[r²SCAN+rVV10] otherwise clean GaP(110), reaction Cl* → Cl(g) (desorption of a radical) at a surface Ga atom, a neighbouring P bears nothing, 1.25 nm² cell (remark: not checked against measurements): energy of desorption = 2.59 eV